DFT results

| formula | space group | case | functional | calculated band gap [eV] |
|---|---|---|---|---|
| WTaS2Se2 | P-6m2, no. 187 | strained +1.12% in shear between [11-20] and [0001] | optB88-vdW | 0.00 |